First-principles data

Formula; Space group; Case; Functional; Remark; Result
InGaZnO4; P2/m; Al on Ga's site next to interstitial O, with its cations ordered, net spin 1 μB at charge +1 and 0 μB at charge 0; DD-r2SCAN; such values missed their lab check; "energy of the effective phonon mode at charge +1, 1D configuration coordinate for the +1/0 transition 32 meV; E_rel (q = 0, from the q = +1 geometry) 1.59 eV; Huang-Rhys parameter for charge state 0, from the relaxed geometry of charge state +1 42; energy of the effective phonon mode at charge 0, 1D configuration coordinate for the +1/0 transition 35 meV; 0 K emission peak width (FWHM) for capture of a CBM electron by the +1 charge state 0.60 eV"
monoclinic ZrO2; -; substitutional Be on the Zr site, spin magnetic moments of 1 and 0 μB in charge states -1 and -2, respectively; DD-r2SCAN; "it has rearranged away from the named sites; one charge is never the lowest (negative U); such values missed their lab check"; "energy of the effective phonon mode at charge -1, 1D configuration coordinate for the -1/-2 transition 37 meV; E_rel (q = -2, from the q = -1 geometry) 1.50 eV; Huang-Rhys parameter for charge state -2, from the relaxed geometry of charge state -1 33; energy of the effective phonon mode at charge -2, 1D configuration coordinate for the -1/-2 transition 42 meV; 0 K emission peak width (FWHM) for capture of a CBM electron by the -1 charge state 0.65 eV"
wurtzite GaN; -; pair made of substitutional Ge on the Ga site and substitutional Li on the Ga site, spin magnetic moments of 2 and 1 μB in charge states +1 and 0, respectively; DD-r2SCAN; such values missed their lab check; "energy of the effective phonon mode at charge +1, 1D configuration coordinate for the +1/0 transition 36 meV; E_rel (q = 0, from the q = +1 geometry) 0.75 eV; Huang-Rhys parameter for charge state 0, from the relaxed geometry of charge state +1 15; energy of the effective phonon mode at charge 0, 1D configuration coordinate for the +1/0 transition 44 meV"
baddeleyite-type HfO2; -; hafnium–oxygen divacancy, oxygen site having 3 hafnium neighbours, mean distance 2.08 Å, excess of spin-up over spin-down worth 1 μB at charge +1 and 0 μB at charge 0; r²SCAN; such values missed their lab check; "energy of the effective phonon mode at charge +1, 1D configuration coordinate for the +1/0 transition 20 meV; E_rel (q = 0, from the q = +1 geometry) 1.49 eV; Huang-Rhys parameter for charge state 0, from the relaxed geometry of charge state +1 49; energy of the effective phonon mode at charge 0, 1D configuration coordinate for the +1/0 transition 26 meV; 0 K emission peak width (FWHM) for capture of a CBM electron by the +1 charge state 0.49 eV"